Within r²SCAN+rVV10, CsCdSb [No. 129] is found to have a calculated energy band gap of 0.00 eV.
Within HSE06, CuRuO<sub>4</sub> [No. 14] is found to have a calculated energy band gap of 0.65 eV.
AgCoSe<sub>2</sub> [No. 160] was studied in r2SCAN, where its calculated energy band gap equals 0.24 eV.
Cs<sub>2</sub>TlAs [No. 38] was studied in HSE06, where its calculated energy band gap equals 0.68 eV.
PtAt<sub>2</sub>Br<sub>2</sub> [No. 65] was studied in HSE06, where its calculated energy band gap equals 0.67 eV.
LiBeH<sub>3</sub> [No. 2] was studied in HSE06, where its calculated energy band gap equals 6.02 eV.
Within r2SCAN, Sr<sub>2</sub>Cu<sub>6</sub>Ge<sub>2</sub>P<sub>3</sub> [No. 139] is found to have a calculated energy band gap of 0.00 eV.
Within HSE06, SrGeOSe<sub>2</sub> [No. 19] is found to have a calculated energy band gap of 3.44 eV. Measurements on SrGeOSe2 (P212121) find a band gap of 3.16 eV (orthorhombic).